Q: What does DD-RSH-CAM give for iridium incorporated on the gallium sublattice in beta-gallium oxide (C2/m, #12) (4i lattice site, nearest-neighbour shell of 6 O atoms, mean separation 2.00 Å)?
A: The closest iridium–oxygen distance, charge state +3 is 1.90 angstrom, the Ir displacement from the ideal lattice site, charge state +3 is 0.05 angstrom, the closest iridium–oxygen distance, charge state +2 is 1.90 angstrom, the Ir displacement from the ideal lattice site, charge state +2 is 0.04 angstrom, the closest iridium–oxygen distance, charge state +1 is 1.94 angstrom and the Ir displacement from the ideal lattice site, charge state +1 is 0.07 angstrom.

Task: estimate the r2SCAN-D4//ωB97X-D3(BJ) result for the gas-phase dissociative ionization e⁻ + ScCp3 → ScCp2 + Cp⁺ + 2 e⁻ (remark: not checked against measurements).
Answer: E$_{th}$ (thermochemical, 0 K) 11.13 eV

Q: What does r2SCAN give for Hf impurity at the coincidence-matched Cu(111)/Ta(110) (bcc) heterointerface (substituting on the most open Cu site, one solute atom per 0.78 nm², matched at 14:10 surface cells, rotated by 10.2°, Ta strained by 3.1% and -2.7%) (remark: not checked against measurements; an idealized interface, with no sites tried inside the Ta)?
A: The ΔE$_{seg}$ (bulk Cu substitutional reference, negative = exothermic segregation) is -0.28 eV.

Q: What does r2SCAN give for Rh (rhodium) (Fm-3m, #225) (compression ∥ [100], all other σ$_{ij}$ = 0) (remark: not checked against measurements; in r2SCAN an instability sets in before the peak)?
A: The theoretical compressive strength at the first true-stress peak is 31.5 GPa, the compressive strain (L$_0$ − L)/L$_0$ at the stress peak is 12 % and the theoretical strength as a fraction of the modulus of elasticity E is 0.095.